DFT results

| crystal | space group | case | method | remark | result |
|---|---|---|---|---|---|
| beryllium-doped InAs (F-43m) with a dopant concentration of 5.6×10²⁰ atoms/cm³ (3.12% of the indium replaced) | - | periodic doping, neutral charge state, lattice vectors held at pristine r2SCAN+rVV10 values, SOC off | HSE06 on r²SCAN geometries | not checked against measurements | p/NA 1; computed band gap Eg of the undoped host 0.381 eV |
| gas-phase dissociative ionization e⁻ + AlH2(NMe3) → AlH(NMe3) + H⁺ + 2 e⁻ | - | - | PBE0-D3(BJ)//ωB97X-D3(BJ) | not checked against measurements | 0 K thermochemical threshold energy 16.18 eV |
| amorphous In-Ga mixed oxide with a molar In-to-Ga ratio of 1:5 | - | In atom (with a share of the trapped electrons; neighbours O at 2.09, 2.12 and 2.19 Å; nearest metal Ga at 2.48 Å; 2.64 Å from the defect) at interstitial H (charge -1; as a hydroxyl; nearest metals Ga at 2.3 Å, Ga at 2.4 Å, In at 2.6 Å, Ga at 2.8 Å and Ga at 3.0 Å) | LAK on r²SCAN geometries | such values missed their lab check, which had only other elements; a learned potential made the glass; metals trap two of the electrons, and in HSE06 such forms are almost never as stable as charge +1 | ¹¹⁵In C_Q -407 MHz; electric field gradient asymmetry parameter 0.82 |
| clean Ru(0001) versus hydroxylated monoclinic ZrO₂(1̄11) with bridging OH at 4.5 per nm² | - | initial uptake of tricarbonyl(trimethylenemethane)ruthenium after the inhibitor butylphosphonic acid (100 Pa; a layer with a one-molecule gap in each cell wherever it stays), partial pressure of the precursor: 10 Pa | transition-state theory on optB88-vdW//r²SCAN+rVV10 (no better than guessing on published processes) | r2SCAN+rVV10 missed its lab check on sticking probabilities; first steps on ideal surfaces, not a film's selectivity; this approach missed its lab check on selectivity; uptake on Ru(0001) is rough; uptake on ZrO2 is rough | orders of magnitude by which uptake on Ru(0001) is faster than on ZrO₂ at 150 °C -1.5; orders of magnitude by which uptake on Ru(0001) is faster than on ZrO₂ at 250 °C -1.4 |
| bare Mo(110) surface | - | Si atom (in C3H9Si; bonded to 3 C, and to 3 Mo of the surface) of reacted SiMe3Cl (split into C3H9Si (on Mo) and Cl (on Mo)), surface concentration Γ = 0.89 nm⁻² | RPBE ΔSCF on r²SCAN+rVV10 geometries | its lab check passed, but had no case like this; other products may be lower | Si 2p3/2 core-electron binding energy (CEBE) from EF on a scale anchored to one measured line 99.85 eV |
| Zn₅Ca | P6/mmm | cell and coordinates from the r²SCAN meta-GGA | HSE06 hybrid DFT | - | Sharvin conductance per unit area through the (0001) plane 0.563 ×10¹⁵ S/m²; Sharvin conductance per unit area through the (101̄0) plane 0.566 ×10¹⁵ S/m²; Sharvin conductance per unit area through the (112̄0) plane 0.595 ×10¹⁵ S/m²; Sharvin conductance per unit area through the (101̄1) plane 0.656 ×10¹⁵ S/m² |
| thiophene adsorbed on bare Si(100), with buckled dimers (p(2×2)) | - | molecular adsorption, coverage 0.85 nm⁻² | RPBE-D3//r²SCAN+rVV10 | the same calculation in r2SCAN+rVV10 missed its lab check | adsorption energy (negative if bound) -1.65 eV |
| gaseous Ni(CO)2(py) | - | name: dicarbonyl(pyridine)nickel | PBE0-D3(BJ)//ωB97X-D3(BJ) | not checked against measurements; the double hybrid and the other functionals disagree | vertical ionization energy 6.81 eV; IE_ad 6.26 eV |
| amorphous In-Ga mixed oxide with a molar In-to-Ga ratio of 1:1 | - | O atom (bonded to 1 In and 2 Ga at 1.82 to 2.10 Å), defect-free, melt-quenched sample 4 | LAK on r²SCAN geometries | such values missed their lab check; a learned potential made the glass | ¹⁷O QCC (C_Q) 5.30 MHz |
| the gas-phase reaction SiH3(NSi2H6) + HF → SiH3F + disilazane | - | NSi2H6: disilylamido | transition-state theory on ωB97M-V//PBE0-D3(BJ) | not checked against measurements; the barrier from the reactants' complex may be much higher | log10 of the pseudo-first-order rate constant in s⁻¹ at 100 Pa of co-reactant and 200 °C -3.6; log10 of the pseudo-first-order rate constant in s⁻¹ at 100 Pa of co-reactant and 300 °C -2.5; log10 of the pseudo-first-order rate constant in s⁻¹ at 100 Pa of co-reactant and 400 °C -1.6 |
| baddeleyite-type HfO₂ | - | carbon–silicon defect pair (C_{O}–Si_{Hf}), charge -2, on the O site with 4 Hf at 2.14 to 2.25 Å, atom: C with 1 Si at 1.84 Å and 3 Hf at 2.24 to 2.30 Å, part of the defect | r²SCAN ΔSCF | such values missed their lab check | C 1s core-level shift with respect to the carbon interstitial in the +4 charge state -11.63 eV; C 1s initial-state CLS vs. C_i (q = +4) -10.14 eV; final-state contribution to the C 1s core-level shift relative to interstitial C in charge state +4 -1.49 eV |
| Rh | Fm-3m | free-standing 1.1 nm thick (111) film, 5 atomic layers, 300 K, current along [10-1] | RPBE on rescaled r²SCAN geometries | not checked against measurements; functionals differ widely on its moments | ballistic Landauer conductance per width 26.1 G₀/nm; G_ballistic/A 1.82 ×10¹⁵ S/m²; (G_bal/A)/(G_bal/A)_bulk 0.806; bulk-normalized conductivity (CRTA, same τ as bulk) 0.653 |
| electron-attachment-induced fragmentation of vapor-phase C₂F₅COF into CF₃CFCFO⁻ and neutral F | - | parent molecule: pentafluoropropionyl fluoride | B2GP-PLYP-D3(BJ)//ωB97X-D3(BJ) | not checked against measurements | 0 K thermochemical threshold energy 1.48 eV |
| GaSb-I | - | substitutional titanium impurity at the gallium site, chemical potentials referenced to the elemental phases | rev-vdW-DF2 with HSE06 band edges | an unsure finite-size correction; not checked against measurements | formation energy ΔEf with the Fermi level at the center of the bandgap 1.21 eV; equilibrium charge state for a mid-gap Fermi level 0.00 e |
| gas-phase reaction V(NEt2)4 + NH3 → V(NH2)(NEt2)3 + HNEt2 | - | - | PBE0-D3(BJ) | not checked against measurements; the barrier from the reactants' complex may be much higher | single-step enthalpy barrier at 298 K from separated reactants 72.9 kJ/mol; entropy of activation at 298 K and 1 bar (elementary step, from separated reactants) -182 J/(mol K) |
| AlSb | F-43m | Zn on Al's site, charge -1, no free-carrier scattering | r²SCAN + T-matrix and Boltzmann transport | this method missed its lab check on dopants that give free carriers; the defect's scattering is probably a little low | critical defect concentration for a 10% drop in κL at 300 K 1.4e+19 cm⁻³; critical defect concentration for a 50% drop in κL at 300 K 2.2e+20 cm⁻³ |
| zinc-blende GaAs | F-43m | Zn on Ga's site, charge -1, no free-carrier scattering | r²SCAN + T-matrix and Boltzmann transport | this method missed its lab check on dopants that give free carriers; the defect's scattering is probably a little low; the change in the bonds probably reaches beyond the atoms calculated | critical defect concentration for a 10% drop in κL at 300 K 1.1e+20 cm⁻³ |
| C | Fd3̄m | diffusion of interstitial silver, path: the lowest for long-range travel, charge 0 | HSE06 hybrid DFT | a change of spin could lower the barrier; a rival form or path lies close; the same calculation in r2SCAN missed its lab check | ΔVm (> 0 if the migration barrier rises under compression) 0.4 Å^3; strain derivative of the migration barrier for biaxial strain in the (001) plane (tensile positive), minimum over orientations -109 meV/%; strain derivative of the migration barrier for biaxial strain in the (001) plane (tensile positive), maximum over orientations 160 meV/%; lower limit over orientations of the slope of hopping barrier versus tensile strain, uniaxial loading along [110] -133 meV/%; (∂Em/∂ε)_max over orientations, uniaxial stress along [110], tension positive 291 meV/% |
| bare NiAl (110) substrate | - | C atom (bonded to 2 H, O and C; one of 4 alike) of intact adsorbed Si(OEt)4, surface concentration Γ = 1.08 nm⁻² | PBEsol ΔSCF on r²SCAN+rVV10 geometries | its lab check passed, but had no case like this; partly dissociated, with a bond stretched by over 18%; the hole is probably overscreened in this small cell | C 1s core-electron binding energy (CEBE) from EF on a scale anchored to one measured line 286.74 eV |
| bare, unpassivated (0001) surface of the α polymorph of Al₂O₃ | - | surface Al atom (bonded to 3 O, and to Cl of the adsorbate; 0.2 Å above the adsorbate-free surface's top heavy atom; one of 2 alike) beside intact adsorbed SiH2Cl2, surface concentration Γ = 0.73 nm⁻² | r²SCAN ΔSCF on r²SCAN+rVV10 geometries | its lab check passed, but had no case like this; its calibration, in a metal, may not carry over; at best metastable, as a reacted form is lower | Al 2p3/2 core-electron binding energy (CEBE) from the adsorbate-free substrate's vacuum level on a scale anchored to one measured line 78.91 eV |
| the asymmetric 52.2° grain boundary (5 -11 3)/(-5 -9 7) (Σ31) in fcc Ir | - | - | r2SCAN meta-GGA | - | excess volume per unit area 0.33 Å; nearest-neighbour Ir–Ir spacing (minimum) 2.52 Å |
| InGaZnO₄ (amorphous, quench rate = 3 K/ps) | - | In atom (bonded to 6 O at 2.13 to 2.36 Å), defect-free, melt-quenched sample 4 | HSE06 on r²SCAN geometries | such values missed their lab check, which had only other elements; a learned potential made the glass | ¹¹⁵In C_Q 258 MHz |
| hafnon (HfSiO₄) | - | silicon vacancy, spin state with total moment 1 μB for defect charge -1 and 2 μB for defect charge -2, metastable form of the defect at charge -1 | DD-r²SCAN | may be a broken-symmetry spin state; one charge is never the lowest (negative U); the spin is unsure; such values missed their lab check | emission linewidth at 0 K for electron capture by the -1 charge state 0.54 eV; PL FWHM (0 K, hole capture, initial charge -2) 0.53 eV |
| 4H-SiC | - | substitutional erbium impurity at the silicon site, polytype 4H, cubic (k) Si site, charge state -1, direction-averaged, carrier scattering of phonons omitted | HSE06 (partly with r²SCAN force constants) + T-matrix and Boltzmann transport | the same calculation in r2SCAN missed its lab check on dopants that give free carriers; the defect's scattering is probably a little low; from a small supercell, whose images affect the defect strongly | critical defect concentration for a 10% drop in κL at 300 K 1.5e+18 cm⁻³; critical defect concentration for a 50% drop in κL at 300 K 2.8e+19 cm⁻³ |